{"formula": "Mg₆In₂N", "sg": "Fm-3m, No. 225", "xc": "PET-OMat-S (machine-learned potential)", "longitudinal speed of sound in a polycrystal [km/s]": 4.611, "transverse speed of sound in a polycrystal [km/s]": 2.443, "elastic Debye temperature [K]": 301.1}
{"formula": "Mo₇Ir", "sg": "Pm-3, No. 200", "xc": "PET-MAD-S 1.6 (machine-learned potential)", "longitudinal speed of sound in a polycrystal [km/s]": 5.485, "transverse speed of sound in a polycrystal [km/s]": 2.926, "elastic Debye temperature [K]": 389.9}